With DFT (PBEsol), we obtain for the (0 0 1) RuNiSi2 surface [P21, No. 4] (4.6 Å film) an electron work function of 4.48 eV.

Measurements on MoN (phase not stated) find a work function of 5.33 eV (capacitor top electrode material). With DFT (PBEsol), we obtain for the (11-20) WC-type MoN surface [P-6m2, No. 187] (8.5 Å film) an electron work function of 4.39 eV.

Calculations on the (0 1 0) IrPtGe2 surface [Pmc21, No. 26] (18.8 Å film) with DFT (PBE) yield an electron work function of 4.77 eV.

Calculations on a 2D sheet of TiSSe [P3m1, No. 156] (3 layers) with PBE+D3(BJ) (remark: doubtful) yield an electron work function of 5.40 eV.

Calculations on the (10-10) AlCu surface [R-3m, No. 166] (4.8 Å film) with DFT (PBE) yield an electron work function of 4.39 eV.

Calculations on a thin film exposing the (101) face of MoCo (about 8 Å thick ({111} on the underlying cubic axes), with Ni for the outermost Co) with r²SCAN+SOC yield an electron work function of 4.90 eV.

Calculations on a neutral phosphorus-on-tellurium antisite defect in a sheet of FePTe3 (30-atom cell) with rVV10 yield an electron work function of 4.63 eV.

Calculations on the (10-10) TiFeS2 surface [P-3m1, No. 164] (8.7 Å film) with DFT (PBE) yield an electron work function of 4.60 eV.

With r2SCAN meta-GGA, we obtain for a neutral gallium vacancy in a sheet of GaSe (36-atom cell) an electron work function of 5.85 eV.

With DFT (PBE), we obtain for the (1 0 0) TiGeSi surface [Fdd2, No. 43] (6.2 Å film) an electron work function of 4.02 eV.

With DFT (PBE), we obtain for the (010) surface of ZrPtSi2 [Pmn21] (11.6 Å film) an electron work function of 3.62 eV.

With DFT (PBEsol), we obtain for the (10-10) LiAg surface [R-3m, No. 166] (5.9 Å film) an electron work function of 3.75 eV.

Calculations on the (1 1 0) Ru2PtNi2Al5 surface [P4/mmm, No. 123] (8.5 Å film) with DFT (PBEsol) yield an electron work function of 4.83 eV.

Calculations on a thin film exposing the (0001) face of Nb2Mn (about 11 Å thick ({111} on the underlying cubic axes), with Zr for the outermost Nb) with DFT (PBE) yield an electron work function of 2.74 eV.

Calculations on the (0 1 0) ZrTi5N6 surface [C2/m, No. 12] (9.2 Å film) with DFT-LDA yield an electron work function of 3.58 eV.

Calculations on the (100) surface of ZrGeSb [P4/nmm] (7.6 Å film) with DFT (PBE) yield an electron work function of 4.00 eV.

With WC, we obtain for the (010) surface of TaWMo [Amm2] (4.5 Å film) an electron work function of 4.32 eV.

With DFT (PBE), we obtain for the (1 1 0) ordered Zr0.5Ti0.5Si2 surface [F222, No. 22] (4.2 Å film) an electron work function of 3.61 eV.

Calculations on the (0 1 0) TiIrO4 surface [P21/c, No. 14] (4.8 Å film) with DFT (PBEsol) yield an electron work function of 6.17 eV.

Calculations on a sheet of TiPtSe2Te2 [Pm] (2 layers) with DFT-LDA (remark: doubtful) yield an electron work function of 4.61 eV.

Calculations on the (0 0 1) CoCu2 surface [I4/mmm, No. 139] (22.5 Å film) with DFT (PBE) yield an electron work function of 4.54 eV.

Calculations on the (0 1 0) ordered Hf0.5Ti0.5N surface [C2/m, No. 12] (4.6 Å film) with DFT-LDA yield an electron work function of 3.30 eV.

Calculations on the (0 0 1) CrB-type VB surface [Cmcm, No. 63] (5.9 Å film) with DFT (PBEsol) yield an electron work function of 4.06 eV.

With rVV10, we obtain for a sheet of ZrSnSe4 [P2/m] (1 layer) an electron work function of 5.89 eV.